Computed values

PBEsol gives cubic Ti-Ru-Pt compound TiRu4Pt in F-43m a near-Fermi-level density of states (DOS, window half-width ≈ 0.2 eV) of 1.613 states/eV per atom.
LDA gives rhombohedral Ga1 In4 N2 Sb3 in R3m a near-Fermi-level density of states (DOS, window half-width ≈ 0.2 eV) of 0.205 states/eV per atom.
HSE06 gives cubic Sc-Ti-Mo compound ScTiMo4 in F-43m a near-Fermi-level density of states (DOS, window half-width ≈ 0.2 eV) of 0.624 states/eV per atom, an isotropic shear modulus μ (Hill approximation) of 66.85 GPa, a modulus of elasticity (Hill average) of 179.9 GPa, a C11 of 265.9 GPa, a C12 of 158.8 GPa and a C44 of 77.52 GPa.
rMS-RPBEl predicts that Pd8TeS in P-4 (-1.6% biaxial strain in the (001) plane) has a near-Fermi-level density of states (DOS, window half-width ≈ 0.2 eV) of 0.466 states/eV per atom.
PBEsol predicts that orthorhombic Ni-Al compound Ni5Al3 in Cmmm ((010) biaxial strain, ε = +2%) has a near-Fermi-level density of states (DOS, window half-width ≈ 0.2 eV) of 0.473 states/eV per atom, a strain energy of 6.733 meV per atom and an average in-plane stress (tensile positive) of 4.457 GPa.
HSE06 predicts that tetragonal Ba-Cd-Cu-Zn compound BaCdCu2Zn in I-4m2 has a near-Fermi-level density of states (DOS, window half-width ≈ 0.2 eV) of 0.405 states/eV per atom.
rev-vdW-DF2 predicts that hexagonal Sr-In compound SrIn5 in P6/mmm (shear strain of +1.12% between the [11-20] and [0001] directions) has a near-Fermi-level density of states (DOS, window half-width ≈ 0.2 eV) of 0.495 states/eV per atom.
rev-vdW-DF2 predicts that 1T-PtTe2 ((0001) biaxial strain, ε = -1.6%) has a near-Fermi-level density of states (DOS, window half-width ≈ 0.2 eV) of 0.428 states/eV per atom, an average electron speed at the Fermi level of 5.193 10⁵ m/s, a strain energy of 6.091 meV per atom and an average in-plane stress (tensile positive) of -2.335 GPa.
HISS predicts that ScRhNiCu in F-43m has a near-Fermi-level density of states (DOS, window half-width ≈ 0.2 eV) of 0.225 states/eV per atom and an average electron speed at the Fermi level of 8.157 10⁵ m/s.
AM05 gives rock salt InAs in Fm-3m ((001) biaxial strain, ε = +2%) a near-Fermi-level density of states (DOS, window half-width ≈ 0.2 eV) of 0.607 states/eV per atom and an average electron speed at the Fermi level of 7.995 10⁵ m/s.
PBEsol gives rhombohedral V-W compound V4W in R-3m (at p = 12 GPa) a near-Fermi-level density of states (DOS, window half-width ≈ 0.2 eV) of 1.309 states/eV per atom.
r2SCAN predicts that Ba in Im-3m (+3% biaxial strain in the (001) plane, other dimensions held) has a near-Fermi-level density of states (DOS, window half-width ≈ 0.2 eV) of 1.306 states/eV per atom, an average electron speed at the Fermi level of 3.645 10⁵ m/s, a Drude plasma energy ħω_p averaged over directions of 2.676 eV, an unscreened plasma energy in the basal plane of 2.697 eV, a free-carrier plasma energy in the c direction of 2.635 eV and a bulk resistivity × MFP, directional mean of 28.61 10⁻¹⁶ Ω m².
r2SCAN predicts that tetragonal SrCuGe3 (strontium copper germanide) in I4mm has a near-Fermi-level density of states (DOS, window half-width ≈ 0.2 eV) of 0.208 states/eV per atom.
rev-vdW-DF2 predicts that Sc2Zr2Au in I4/mmm has a near-Fermi-level density of states (DOS, window half-width ≈ 0.2 eV) of 1.175 states/eV per atom.
HSE06 gives ZrTiLiIn in P4mm a near-Fermi-level density of states (DOS, window half-width ≈ 0.2 eV) of 0.343 states/eV per atom.
mBEEF gives tetragonal Hf-Zr-Zn-In compound HfZrZnIn in P4mm (using the HfTiZnIn cell parameters) a near-Fermi-level density of states (DOS, window half-width ≈ 0.2 eV) of 0.776 states/eV per atom and an average electron speed at the Fermi level of 3.192 10⁵ m/s.
HSEsol predicts that hexagonal Y-Ni-Zn-Al compound Y3NiZn2Al3 in P-62m has a near-Fermi-level density of states (DOS, window half-width ≈ 0.2 eV) of 0.465 states/eV per atom.
PBEsol predicts that cubic LiTcF6 (lithium technetium fluoride) in Fm-3m has a near-Fermi-level density of states (DOS, window half-width ≈ 0.2 eV) of 1.692 states/eV per atom, an isotropic shear modulus μ (Hill approximation) of 16.19 GPa, a modulus of elasticity (Hill average) of 41.67 GPa, a C11 of 63.87 GPa, a C12 of 17.01 GPa and a C44 of 12.59 GPa.
r2SCAN gives rhombohedral Ta-Co-Cu compound Ta2Co3Cu in R-3m (shear strain of +4.5% between the [0001] and [1-100] directions) a near-Fermi-level density of states (DOS, window half-width ≈ 0.2 eV) of 0.911 states/eV per atom, a strain energy of 8.546 meV per atom and a tangential stress of 4.910 GPa.
HSE06 gives orthorhombic Ta-Rh compound TaRh2 in Cmmm ((001) biaxial strain, ε = -1.6%) a near-Fermi-level density of states (DOS, window half-width ≈ 0.2 eV) of 0.331 states/eV per atom, a strain energy of 10.62 meV per atom and an average in-plane stress (tensile positive) of -7.312 GPa.
HSEsol gives NbGa in Cmcm (-1% biaxial strain in the (010) plane) (remark: doubtful: the average over energy may be far from the value at the Fermi level itself, and can even change the other way) a near-Fermi-level density of states (DOS, window half-width ≈ 0.2 eV) of 0.187 states/eV per atom.
rMS-RPBEl predicts that tetragonal LaNiPdAs2 (lanthanum nickel palladium arsenide) in I-4m2 ((110) biaxial strain, ε = +1.5%) has a near-Fermi-level density of states (DOS, window half-width ≈ 0.2 eV) of 0.421 states/eV per atom, a strain energy of 3.507 meV per atom and an average in-plane stress (tensile positive) of 1.990 GPa.
HSE06 predicts that tetragonal La-Rh-Au compound LaRhAu2 in I4/mmm has a near-Fermi-level density of states (DOS, window half-width ≈ 0.2 eV) of 0.172 states/eV per atom and an average electron speed at the Fermi level of 7.241 10⁵ m/s.
PBEsol gives tetragonal ZrCu5Sb (zirconium copper antimonide) in P4/mmm a near-Fermi-level density of states (DOS, window half-width ≈ 0.2 eV) of 0.603 states/eV per atom, a C11 of 104.0 GPa, a C12 of 129.5 GPa, a C13 of 98.54 GPa, a C33 of 155.9 GPa and a C44 of 34.93 GPa.
PBEsol predicts that monoclinic Ca-Ag-Ga compound Ca2Ag3Ga in Cm has a near-Fermi-level density of states (DOS, window half-width ≈ 0.2 eV) of 0.548 states/eV per atom, an isotropic shear modulus μ (Hill approximation) of 18.73 GPa, a modulus of elasticity (Hill average) of 50.80 GPa, a Drude plasma energy ħω_p averaged over directions of 4.003 eV, a bulk resistivity × MFP, directional mean of 15.95 10⁻¹⁶ Ω m² and a Hill-averaged Poisson ratio of 0.356.
PBEsol predicts that rhombohedral Zr-V-Al compound Zr2VAl3 in R-3m has a near-Fermi-level density of states (DOS, window half-width ≈ 0.2 eV) of 1.010 states/eV per atom, a spin polarization ratio near the Fermi energy of -2.03 % and a largest on-site spin moment of 0.150 μ_B.
r²SCAN+rVV10 predicts that tetragonal Hf-Rh-Cu compound Hf2RhCu3 in P4mm (at p = 8 GPa) has a near-Fermi-level density of states (DOS, window half-width ≈ 0.2 eV) of 0.458 states/eV per atom.
HSE03 gives orthorhombic Ti-Ag compound TiAg in Pmma ((010) biaxial strain, ε = +1.2%) a near-Fermi-level density of states (DOS, window half-width ≈ 0.2 eV) of 0.653 states/eV per atom, a spin polarization ratio near the Fermi energy of -5.20 %, a largest on-site spin moment of 1.278 μ_B and an average in-plane stress (tensile positive) of 2.180 GPa.
HSE06 predicts that orthorhombic W-Ir-Ni compound W2IrNi in Pmmm (using the W2IrPt cell parameters) has a near-Fermi-level density of states (DOS, window half-width ≈ 0.2 eV) of 0.495 states/eV per atom and an average electron speed at the Fermi level of 5.213 10⁵ m/s.
rVV10 predicts that trigonal S1 Se1 Te2 Ti2 in P3m1 has a near-Fermi-level density of states (DOS, window half-width ≈ 0.2 eV) of 0.488 states/eV per atom, an isotropic shear modulus μ (Hill approximation) of 18.05 GPa, a modulus of elasticity (Hill average) of 45.98 GPa, a C11 of 87.52 GPa, a C12 of 25.40 GPa and a C13 of 13.66 GPa.
rSCAN gives cubic Li-Y-Au-Ga compound LiYAuGa in F-43m a near-Fermi-level density of states (DOS, window half-width ≈ 0.2 eV) of 0.493 states/eV per atom.
HSE06 predicts that YCuGa5 in P4/mmm has a near-Fermi-level density of states (DOS, window half-width ≈ 0.2 eV) of 0.308 states/eV per atom.